{"compound": "glassy InGaZnO4", "system": "O atom (bonded to 1 In and 3 Zn; 3.43 Å from the defect) at an O vacancy (charge +2; the missing O was bonded to 3 In and 1 Zn; nearest metals In at 2.2 Å, Zn at 2.3 Å, In at 2.4 Å, In at 2.6 Å and Ga at 3.1 Å)", "method": "DFT-r2SCAN", "remark": "not checked against measurements; a learned potential made the glass; without the cell's charged background, about 0.2 eV higher per unit of positive charge; with the core hole its sign may differ", "initial-state contribution to the O 1s binding energy shift from the average over O atoms in the defect-free film [eV]": 0.16, "ΔEB(O 1s, initial state) with respect to the same site in the defect-free cell [eV]": 0.14}
{"compound": "amorphous In-Ga-Zn oxide (In:Ga:Zn = 4:1:1)", "system": "O atom (bonded to 2 In, 1 Ga and 1 Zn; 3.49 Å from the defect) at an O vacancy (charge +2; the missing O was bonded to 3 In and 1 Zn; nearest metals In at 2.3 Å, In at 2.4 Å, In at 2.4 Å, Zn at 2.7 Å and Ga at 3.6 Å)", "method": "DFT-r2SCAN", "remark": "not checked against measurements; a learned potential made the glass; includes a lasting rearrangement of the glass; without the cell's charged background, about 0.2 eV higher per unit of positive charge; with the core hole its sign may differ", "initial-state contribution to the O 1s binding energy shift from the average over O atoms in the defect-free film [eV]": 0.48, "ΔEB(O 1s, initial state) with respect to the same site in the defect-free cell [eV]": 0.12}
{"compound": "a-InGaZnO (In:Ga:Zn = 4:2:3)", "system": "O atom (bonded to 2 In, 1 Ga and 1 Zn; 3.22 Å from the defect) at interstitial H (charge +1; as a hydroxyl; nearest metals Zn at 2.3 Å, Zn at 2.4 Å, In at 2.7 Å, In at 2.8 Å and Ga at 2.9 Å)", "method": "DFT-r2SCAN", "remark": "not checked against measurements; a learned potential made the glass; the structure isn't a minimum in HSE06; includes a lasting rearrangement of the glass; without the cell's charged background, about 0.2 eV higher per unit of positive charge; with the core hole its sign may differ", "initial-state contribution to the O 1s binding energy shift from the average over O atoms in the defect-free film [eV]": 0.16, "ΔEB(O 1s, initial state) with respect to the same site in the defect-free cell [eV]": 0.03}
{"compound": "a-InGaZnO (In:Ga:Zn = 1:2:1)", "system": "O atom (bonded to 2 Ga and 1 Zn; to 1 In, 2 Ga and 1 Zn without the defect; 3.90 Å from the defect) at interstitial H (charge -1; as a hydroxyl; nearest metals Ga at 2.3 Å, In at 2.5 Å, Ga at 2.6 Å, In at 2.8 Å and Ga at 2.9 Å)", "method": "DFT-r2SCAN", "remark": "not checked against measurements; a learned potential made the glass; it may ionize in a larger cell; metals trap two of the electrons, and in HSE06 such forms are almost never as stable as charge +1; includes a lasting rearrangement of the glass; without the cell's charged background, about 0.2 eV higher per unit of positive charge; with the core hole its sign may differ", "initial-state contribution to the O 1s binding energy shift from the average over O atoms in the defect-free film [eV]": 0.09, "ΔEB(O 1s, initial state) with respect to the same site in the defect-free cell [eV]": 0.09}
{"compound": "a-InGaZnO (In:Ga:Zn = 2:2:1)", "system": "O atom (bonded to 1 In and 2 Ga; 3.97 Å from the defect) at interstitial H (charge -1; as a hydroxyl; nearest metals Zn at 2.4 Å, Ga at 2.5 Å, In at 2.5 Å, In at 3.0 Å and Ga at 3.2 Å)", "method": "DFT-r2SCAN", "remark": "not checked against measurements; a learned potential made the glass; it may ionize in a larger cell; metals trap two of the electrons, and in HSE06 such forms are almost never as stable as charge +1; without the cell's charged background, about 0.2 eV higher per unit of positive charge; with the core hole its sign may differ", "initial-state contribution to the O 1s binding energy shift from the average over O atoms in the defect-free film [eV]": 0.32, "ΔEB(O 1s, initial state) with respect to the same site in the defect-free cell [eV]": -0.09}
{"compound": "a-InGaZnO (In:Ga:Zn = 1:1:2)", "system": "O atom (bonded to 1 In and 2 Zn; 3.58 Å from the defect) at an O vacancy (charge 0; the missing O was bonded to 2 Ga and 1 Zn; nearest metals Ga at 1.6 Å, Ga at 1.6 Å, Zn at 2.4 Å, Zn at 3.2 Å and Zn at 3.6 Å)", "method": "DFT-r2SCAN", "remark": "not checked against measurements; a learned potential made the glass; with the core hole its sign may differ", "initial-state contribution to the O 1s binding energy shift from the average over O atoms in the defect-free film [eV]": -0.10, "ΔEB(O 1s, initial state) with respect to the same site in the defect-free cell [eV]": 0.02}
{"compound": "amorphous In-Zn mixed oxide with a molar In-to-Zn ratio of 2:1", "system": "O atom (bonded to 3 In and 1 Zn; 3.31 Å from the defect) at an O vacancy (charge 0; the missing O was bonded to 3 In and 1 Zn; nearest metals In at 1.7 Å, Zn at 1.8 Å, In at 2.2 Å, In at 3.0 Å and In at 3.3 Å)", "method": "DFT-r2SCAN", "remark": "not checked against measurements; a learned potential made the glass; it may ionize in a larger cell; with the core hole its sign may differ", "initial-state contribution to the O 1s binding energy shift from the average over O atoms in the defect-free film [eV]": -0.06, "ΔEB(O 1s, initial state) with respect to the same site in the defect-free cell [eV]": -0.06}
{"compound": "glassy Ga2O3", "system": "O atom (bonded to 3 Ga; 2.98 Å from the defect) at interstitial H (charge -1; as a hydroxyl; nearest metals Ga at 2.3 Å, Ga at 2.5 Å, Ga at 2.6 Å, Ga at 2.9 Å and Ga at 3.2 Å)", "method": "DFT-r2SCAN", "remark": "not checked against measurements; a learned potential made the glass; metals trap two of the electrons, and in HSE06 such forms are almost never as stable as charge +1; includes a lasting rearrangement of the glass; without the cell's charged background, about 0.2 eV higher per unit of positive charge; with the core hole its sign may differ", "initial-state contribution to the O 1s binding energy shift from the average over O atoms in the defect-free film [eV]": 0.05, "ΔEB(O 1s, initial state) with respect to the same site in the defect-free cell [eV]": 0.08}
{"compound": "amorphous In-Zn mixed oxide with a molar In-to-Zn ratio of 1:3", "system": "O atom (bonded to 2 In and 2 Zn; 2.71 Å from the defect) at an O vacancy (charge 0; the missing O was bonded to 2 In and 2 Zn; nearest metals Zn at 1.6 Å, In at 2.0 Å, Zn at 2.2 Å, In at 2.6 Å and Zn at 2.7 Å)", "method": "DFT-r2SCAN", "remark": "not checked against measurements; a learned potential made the glass; it may ionize in a larger cell; with the core hole its sign may differ", "initial-state contribution to the O 1s binding energy shift from the average over O atoms in the defect-free film [eV]": 0.21, "ΔEB(O 1s, initial state) with respect to the same site in the defect-free cell [eV]": 0.13}
{"compound": "amorphous In-Zn mixed oxide with a molar In-to-Zn ratio of 1:5", "system": "O atom (bonded to 4 Zn; 3.68 Å from the defect) at an O vacancy (charge 0; the missing O was bonded to 1 In and 4 Zn; nearest metals Zn at 1.7 Å, Zn at 1.7 Å, In at 2.3 Å, Zn at 2.3 Å and Zn at 2.4 Å)", "method": "DFT-r2SCAN", "remark": "not checked against measurements; a learned potential made the glass; it may ionize in a larger cell; with the core hole its sign may differ", "initial-state contribution to the O 1s binding energy shift from the average over O atoms in the defect-free film [eV]": -0.33, "ΔEB(O 1s, initial state) with respect to the same site in the defect-free cell [eV]": -0.15}
{"compound": "amorphous In-Ga mixed oxide with a molar In-to-Ga ratio of 1:1", "system": "O atom (bonded to 2 In and 1 Ga; 3.56 Å from the defect) at an O vacancy (charge +2; the missing O was bonded to 2 In and 1 Ga; nearest metals In at 2.2 Å, In at 2.4 Å, Ga at 2.8 Å, Ga at 3.1 Å and Ga at 3.4 Å)", "method": "DFT-r2SCAN", "remark": "not checked against measurements; a learned potential made the glass; includes a lasting rearrangement of the glass; without the cell's charged background, about 0.2 eV higher per unit of positive charge; with the core hole its sign may differ", "initial-state contribution to the O 1s binding energy shift from the average over O atoms in the defect-free film [eV]": 0.16, "ΔEB(O 1s, initial state) with respect to the same site in the defect-free cell [eV]": 0.19}
{"compound": "a-InGaZnO (In:Ga:Zn = 3:1:1)", "system": "O atom (bonded to 2 In, 1 Ga and 1 Zn; 3.48 Å from the defect) at interstitial H (charge +1; as a hydroxyl; nearest metals Zn at 2.5 Å, In at 2.7 Å, Zn at 2.7 Å, In at 2.8 Å and Zn at 2.8 Å)", "method": "DFT-r2SCAN", "remark": "not checked against measurements; a learned potential made the glass; without the cell's charged background, about 0.2 eV higher per unit of positive charge; with the core hole its sign may differ", "initial-state contribution to the O 1s binding energy shift from the average over O atoms in the defect-free film [eV]": 0.72, "ΔEB(O 1s, initial state) with respect to the same site in the defect-free cell [eV]": 0.20}
{"compound": "amorphous In-Zn mixed oxide with a molar In-to-Zn ratio of 1:1", "system": "O atom (bonded to 3 Zn; 3.57 Å from the defect) at an O vacancy (charge 0; the missing O was bonded to 2 In and 1 Zn; nearest metals In at 1.7 Å, Zn at 1.7 Å, In at 1.8 Å, Zn at 3.4 Å and Zn at 3.5 Å)", "method": "DFT-r2SCAN", "remark": "not checked against measurements; a learned potential made the glass; with the core hole its sign may differ", "initial-state contribution to the O 1s binding energy shift from the average over O atoms in the defect-free film [eV]": -0.44, "ΔEB(O 1s, initial state) with respect to the same site in the defect-free cell [eV]": -0.09}
{"compound": "amorphous Ga-Zn oxide (Ga:Zn = 2:1)", "system": "O atom (bonded to 2 Ga and 2 Zn; 3.82 Å from the defect) at interstitial H (charge -1; as a hydroxyl; nearest metals Ga at 2.4 Å, Ga at 2.4 Å, Ga at 2.5 Å, Ga at 2.5 Å and Ga at 2.6 Å)", "method": "DFT-r2SCAN", "remark": "not checked against measurements; a learned potential made the glass; metals trap two of the electrons, and in HSE06 such forms are almost never as stable as charge +1; without the cell's charged background, about 0.2 eV higher per unit of positive charge; with the core hole its sign may differ", "initial-state contribution to the O 1s binding energy shift from the average over O atoms in the defect-free film [eV]": 0.79, "ΔEB(O 1s, initial state) with respect to the same site in the defect-free cell [eV]": -0.14}
{"compound": "a-InGaZnO (In:Ga:Zn = 10:1:1)", "system": "O atom (bonded to 2 In and 1 Ga; to 3 In and 1 Ga without the defect; 3.08 Å from the defect) at an O vacancy holding one H (charge +1; as H on metal; the missing O was bonded to 3 In and 1 Zn; nearest metals In at 2.1 Å, In at 2.2 Å, Zn at 2.4 Å, In at 2.8 Å and In at 3.4 Å)", "method": "DFT-r2SCAN", "remark": "not checked against measurements; a learned potential made the glass; without the cell's charged background, about 0.2 eV higher per unit of positive charge; with the core hole its sign may differ", "initial-state contribution to the O 1s binding energy shift from the average over O atoms in the defect-free film [eV]": 0.07, "ΔEB(O 1s, initial state) with respect to the same site in the defect-free cell [eV]": -0.24}
{"compound": "amorphous Ga-Zn mixed oxide with a molar Ga-to-Zn ratio of 1:2", "system": "O atom (bonded to 2 Ga and 2 Zn; 2.95 Å from the defect) at an O vacancy holding one H (charge -1; as H on metal; the missing O was bonded to 2 Ga and 2 Zn; nearest metals Ga at 1.8 Å, Zn at 2.6 Å, Zn at 2.8 Å, Zn at 3.3 Å and Zn at 3.4 Å)", "method": "DFT-r2SCAN", "remark": "not checked against measurements; a learned potential made the glass; metals trap two of the electrons, and in HSE06 such forms are almost never as stable as charge +1; includes a lasting rearrangement of the glass; without the cell's charged background, about 0.2 eV higher per unit of positive charge; with the core hole its sign may differ", "initial-state contribution to the O 1s binding energy shift from the average over O atoms in the defect-free film [eV]": 0.67, "ΔEB(O 1s, initial state) with respect to the same site in the defect-free cell [eV]": -0.21}